O elimination from adsorbed MoO$_2$(acac)2, giving MoO(acac)2* and O*, on Mo(110) at an B precoverage of 24.0 nm⁻², 1.75 nm² cell, acac: acetylacetonate by harmonic transition-state theory on optB88-vdW//rev-vdW-DF2 (remark: the same calculation in rev-vdW-DF2 missed its lab check on clean surfaces' barriers; a ligand has nearly left the adsorbed molecule; the barrier may be too high, as the path starts above the reactants' lowest state; the search may have missed a lower arrangement of the layer; may be too fast, as any rise to the separated fragments isn't counted) → log10 of the rate constant of the forward reaction in s⁻¹ at 200 °C -2.6, log10 of the rate constant of the forward reaction in s⁻¹ at 300 °C 0.0, log10 of the rate constant of the forward reaction in s⁻¹ at 400 °C 1.9
gaseous Mn(hfac)2(H2O)2, from the crystal with space group C2/c, 2 formula units per primitive cell, an ordered model of a disordered crystal by r2SCAN on an unrelaxed geometry taken from a crystal → E[S = 3/2] − E[S = 5/2] 166 kJ/mol, E[S = 1/2] − E[S = 5/2] 203 kJ/mol
anatase TiO2 with 4 Zn for Ti and 8 Ta for Ti in 12 formula units, lowest arrangement found, stress-free, space group P-1, the ideal anatase cell's axes a ≤ b, single domain at 0 K and fixed strain by DFT-LDA (remark: the same calculation in r2SCAN+rVV10 missed its lab check) → effective k value along b over ±1 MV/cm 24.2, induced polarization ΔP along b at E = 1 MV/cm 2.06 μC/cm², energy storage density at 1 MV/cm along b 1.03 J/cm³
V_N defect in the interface region of Si$_3$N$_4$ on Si(111), d = 0.8 Å from interface 1 into a-Si$_3$N$_4$, local coordination 3 × Si by hybrid DFT (HSE06) (remark: one site in one model; a metastable level; this method missed its lab check) → energy of the 0/-1 charge transition level above the valence-band maximum of silicon 0.98 eV, (0/-1) charge transition level below the CBM of Si 0.15 eV, ε(0/-1) − E$_{VBM}$, a-Si$_3$N$_4$ 2.47 eV, thermodynamic transition level (0/-1), energy below the conduction band minimum of amorphous Si$_3$N$_4$ 1.98 eV
a-In–Ga–Zn–O with cation ratio In:Ga:Zn = 10:1:1, O atom (bonded to 4 In; 3.55 Å from the defect) at two interstitial H from a split H2 (charge 0; as one H on metal and a hydroxyl; the metals nearest to either H are In at 1.9 Å, In at 2.0 Å, In at 2.5 Å, In at 2.6 Å and In at 2.7 Å) by LAK on r2SCAN geometries (remark: such values missed their lab check; a learned potential made the glass) → ¹⁷O QCC (C_Q) 1.72 MHz
AlN(10-10), with one OH on each top Al and one H on each top N, adsorbed product of the step O-H* + Ti(NMe2)4 → O-Ti(NMe2)3* + HNMe2, coverage 1.08 per nm² by r2SCAN on r2SCAN+rVV10 geometries (remark: the surface is metastable, as it has a lower form; the product may have lower forms) → ΔE$_{vac}$ (adsorbate-covered minus adsorbate-free surface) -0.62 eV
amorphous In-Zn-O with In:Zn = 1:3, O atom (bonded to 1 In and 3 Zn; 2.86 Å from the defect) at interstitial H (charge -1; as H on metal; nearest metals Zn at 1.5 Å, Zn at 1.8 Å, Zn at 2.1 Å, Zn at 2.7 Å and Zn at 3.1 Å) by LAK on r2SCAN geometries (remark: such values missed their lab check; a learned potential made the glass; usually not the lowest form at this charge) → ¹⁷O QCC (C_Q) -1.91 MHz
clean (100) facet of TiN, ordered monolayer of the carboxylic acid C8H8O2 (R-COOH → RCOO* + ½ H2, R = benzyl), Γ = 3.74 molecules nm⁻², 1/cell by optB88-vdW on rev-vdW-DF2 geometries (remark: this kind of calculation missed its lab check; such changes were mostly too negative; noisy by about 0.05 eV) → work function shift ΔΦ on coating 0.43 eV
an adlayer of atomic Cl on Al-terminated D023-ZrAl3(110), 1.47 nm² cell by rev-vdW-DF2 (remark: not checked against measurements) → mean reaction energy per adsorbate for forming the adlayer from Cl$_2$(g), at 9.5 nm⁻² -2.23 eV, mean reaction energy per adsorbate for forming the adlayer from Cl$_2$(g), at 10.2 nm⁻² -2.20 eV
β-Si$_3$N$_4$(0001) terminated with 6.0 NH$_2$ and 6.0 NH groups per nm², reaction Ga-N-H* + TiCl4 → Ga-N-TiCl3* + HCl (next cycle's ligand exchange; following N-H* + GaMe3 → N-GaMe2* + CH4 and then N-GaMe2* + NH3 → N-GaMe(NH2)* + CH4 and then N-GaMe(NH2)* + NH3 → N-Ga(NH2)2* + CH4; the grafted Ga is bonded to one N and one NH2 of the surface), cell area 1.50 nm² by r2SCAN+rVV10 → newly formed Ti–N bond distance in the final state 1.76 angstrom
reaction SiH3N(CH3)2* → N(CH3)2* + SiH3* on Si-terminated MnP-type RhSi(011) (axes b < a < c) precovered with 3.8 CH2CHCH2 per nm², supercell area of 1.58 nm² by optB88-vdW//rev-vdW-DF2 (remark: the same calculation in rev-vdW-DF2 missed its lab check on clean surfaces' barriers; the layer rearranges into a higher form than its reference, and a lower one may exist; an adsorbed state may be short-lived; it may split as it lands; the layer has a lower arrangement that the search missed; only an estimate, as no saddle converged) → energy barrier for the surface reaction from the adsorbed initial state 0.24 eV
HfZrO4 (Pc), La on Zr's site next to a vacancy of O, on the O site with 1 Hf + 2 Zr neighbours at a mean 2.11 Å, net spin 1 μB at charge -2 and 0 μB at charge -3 by hybrid DFT (HSE06) (remark: one charge is never the lowest (negative U)) → (2−/3−) thermodynamic transition level above the valence band edge 5.18 eV, (2−/3−) thermodynamic transition level below the conduction band edge 0.44 eV
the reaction iPr-amd* → CH3CH(CH2)NC(CH3)NCH(CH3)CH3* + H* on Ni/Si-terminated NiSi(010) (axes b < a < c), iPr-amd: N,N'-diisopropylacetamidinate by optB88-vdW//rev-vdW-DF2 (remark: not checked against measurements) → reaction energy relative to isolated adsorbed species, without coadsorbate interactions -0.45 eV
hydroxylated rutile SnO$_2$(110) with 4.7 terminal OH and 4.7 bridging OH per nm², reaction O-H* + SnMe(NMe2)3 → O-Sn(NMe2)3* + CH4 (first ligand exchange), 1.29 nm² supercell by r2SCAN+rVV10 (remark: sensitive to the slab's thickness) → transition-state Bader charge of the reacting H atom 0.49 e, transition-state Bader charge of the reacting Sn atom 2.18 e, transition-state Bader charge of the reacting C atom -0.46 e
interstitial hydrogen near the interfaces of a ZrO$_2$/SiO$_2$ bilayer dielectric on Si(001), depth 0.4 Å in the amorphous ZrO$_2$, from interface 2 (the first interface between SiO$_2$ and ZrO$_2$), 1 O neighbours in charge state +1, 2 Zr in charge state -1 by hybrid DFT (HSE06) (remark: one site in one model; includes a wider rearrangement of the stack; the H stays a proton, with its electrons on the stack's own atoms; its depth differs with its charge; this method missed its lab check) → effective correlation energy U_eff at charge state 0 -2.08 eV
gallium mononitride, germanium–nitrogen defect pair ($\mathrm{Ge_{Ga}}$–$\mathrm{N_{i}}$), lowest-energy configuration for each charge state by hybrid DFT (HSE06) (remark: the pair may not be bound; not checked against measurements) → lowest eigenvalue of the elastic dipole tensor in charge state +2, with the Fermi level at the VBM (positive for lattice expansion) 12.3 eV, intermediate principal value of the force dipole tensor (elastic dipole, positive for dilation of the crystal) in the +2 charge state, E$_F$ at the valence band top 14.6 eV, largest eigenvalue of the defect force-dipole tensor at charge +2, with the Fermi level at the valence band edge (positive when the defect expands the lattice) 22.1 eV
gas-phase conversion of SiH(CH$_3$)$_3$ to Si(CH$_3$)$_3$(SCH$_3$) via protonolysis by CH$_3$SH with release of H$_2$ by ωB97X-D3(BJ) → Si–H bond distance (reacting bond, first reactant) 1.49 angstrom, Mayer bond order of the first reactant's reacting silicon–hydrogen bond 0.94, Hirshfeld charge of Si in the first reactant 0.36 e, length of the hydrogen–sulfur bond that reacts in the second reactant 1.34 angstrom, Mayer bond index for the H-S bond that reacts in the second reactant 0.98
tetragonal P42/nmc HfO$_2$ with Ga and V substituting 9.38% and 9.38% of the cations, respectively, σ = 0, single SQS configuration, Hf$_{26}$Ga$_3$V$_3$O$_{64}$ by DFT (PBEsol) (remark: not checked against measurements; the tetragonal cell is distorted, and is tetragonal only on average) → direction-averaged optical permittivity 5.32
InAl7N8 (Cm), Pb on Al's site, an ordered alloy, on the 2a site with 4 N neighbours at a mean 1.91 Å by G₀W₀@r2SCAN + r2SCAN relaxation energies (remark: spin-orbit coupling matters here, and is left out; the host's gap may be too narrow; not converged with the cell's size; not checked against measurements) → (+/0) thermodynamic transition level above the valence band edge 3.19 eV, (0/−) thermodynamic transition level above the valence band edge 3.43 eV
H atom transfer from adsorbed CH$_3$CCHCCH$_2$ to the Al-terminated Ni$_2$Al$_3$(10-11) surface, leaving CH$_3$CCHCCH* by RPBE//rev-vdW-DF2 (remark: not checked against measurements) → reaction energy relative to isolated adsorbed species, without coadsorbate interactions -0.01 eV
initially bare Cu2O(111), after adsorbing 0.8 HBr per nm², removal of one surface atom as CuBr(g), 1.24 nm² cell by rev-vdW-DF2//r2SCAN+rVV10 (remark: not checked against measurements; a rebuilt layer, which a real surface needn't reach; an upper bound; its electronic state is in doubt) → lowest-energy removal cost among the sites examined, any ligands taken off the surface 3.14 eV
CH$_3$NCH$_2$/Mo$_5$Si$_3$(110) (Si-terminated) by detailed balance with unit sticking on rev-vdW-DF2 (remark: this method missed its lab check on binding energies) → log10 of the rate constant for desorption in s⁻¹ at 200 °C -5.1, log10 of the rate constant for desorption in s⁻¹ at 300 °C -1.0, log10 of the rate constant for desorption in s⁻¹ at 400 °C 1.9
gaseous SiH2FBr, name: bromofluorosilane by G0W0@ωB97X-D3(BJ)//ωB97X-D3(BJ) → BE of occupied level 1 (levels counted from the highest, degeneracies grouped) 11.3 eV, BE of occupied level 2 (levels counted from the highest, degeneracies grouped) 11.6 eV, BE of occupied level 3 (levels counted from the highest, degeneracies grouped) 13.1 eV, BE of occupied level 4 (levels counted from the highest, degeneracies grouped) 13.6 eV, BE of occupied level 5 (levels counted from the highest, degeneracies grouped) 16.5 eV, BE of occupied level 6 (levels counted from the highest, degeneracies grouped) 16.6 eV
Be/Sn co-doped rocksalt GaN with 12.5% Be and 12.5% Sn on the cation sites, σ = 0, single SQS configuration, Ga$_{36}$Be$_6$Sn$_6$N$_{48}$ by r2SCAN+rVV10 (remark: the same calculation in HSE06 missed its lab check) → computed bandgap energy (counting any defect levels) 1.6 eV